Calculated properties

formula  space group  system  method  remark  result
orthorhombic Ag2HgSiS4  Pmn21  -  PBEsol  -  orientationally averaged effective hole mass (harmonic average) 0.796 mₑ
rhombohedral RbYTl2I6  R3  -  r²SCAN  -  orientationally averaged effective hole mass (harmonic average) 1.090 mₑ; polycrystalline shear modulus in the Voigt-Reuss-Hill approximation 2.71 GPa; VRH Young's modulus 7.55 GPa; C11 16.91 GPa; C12 13.09 GPa; C13 9.80 GPa
trigonal CdMn2Br6  P-31m  2D sheet, 2 layers thick  HISS  doubtful  orientationally averaged effective hole mass (harmonic average) 0.801 mₑ
monoclinic Zn2ZrTi2SnO10  Cm  -  PBEsol  doubtful  orientationally averaged effective hole mass (harmonic average) 3.423 mₑ